Calculated properties

[HSE06] O6 Se1 Y2 in I-42m: average electron effective mass = 0.62 m₀
[optB86b-vdW] Re2Sn2S7Se in P3m1 (remark: doubtful: it includes the strain energy of another functional's geometry): ΔE_f = -0.33 eV per atom
[vdW-DF2] Ge5 Si5 Sn4 in R3m, (0001) plane strained biaxially by +1%: atomic volume = 28.6 A^3/atom
[HSE06] Ba3BiO in Pm-3m, +2% biaxial strain in the (111) plane: electronic density of states near the Fermi level (within about 0.2 eV) = 0.497 states/eV per atom
[GGA-PBEsol] Ta₂GaC MAX phase in P6₃/mmc: electronic density of states near the Fermi level (within about 0.2 eV) = 0.379 states/eV per atom
[LDA] O2 Ti1 in P4₁2₁2 (remark: doubtful): hole effective mass (harmonic mean over directions) = 1.263 m₀; vs experimental value: O2 Ti1 (anatase, I41/amd): hole mass = 0.8 m_e
[LDA] Al3 As3 Ga3 P1 Sb2 in Cm, uniaxially strained by +1.5% along [100]: computed lowest direct bandgap = 0.855 eV
[r²SCAN] ordered Cd₂Ge₀.₅Si₀.₅O₄ in P2/m: atomic volume = 11.2 A^3/atom
[r2SCAN+D3(BJ)] Br7 Ga1 Se1 in Pc, +2% strain along the [100] axis, no transverse cell relaxation: computed lowest direct bandgap = 2.474 eV
[r2SCAN+rVV10] Al1 La1 Pd1 in C2/m (remark: doubtful: it includes the strain energy of another functional's geometry): ΔE_f = -0.78 eV per atom
[GW (G0W0@HSE06)] Ca3HfZrO7 in I4mm, on the lattice of Ca3HfTiO7: computed band gap = 5.62 eV
[vdW-DF-C09] In2 N1 Ti6 in P-3m1: electronic density of states near the Fermi level (within about 0.2 eV) = 1.218 states/eV per atom
[HSE06] FeSi-type ZrSb: atomic volume = 22.4 A^3/atom
[MACE-MPA-0 (machine-learned potential)] UAsTe in P4/nmm, +1.5% biaxial strain in the (001) plane: minimum optical phonon frequency ω_min at the Γ point (imaginary modes negative) = 54.50 1/cm
[SevenNet-0+D3(BJ) (machine-learned potential)] C₄H₆N₆S₃ in C2/c (remark: without LO-TO splitting): maximum zone-center phonon frequency (no LO-TO splitting) = 3322 1/cm
[r²SCAN] Co1 O3 Ti1 in Pnma, in the MnTiO₃ lattice: net magnetization = 0.60 Bohr magnetons per atom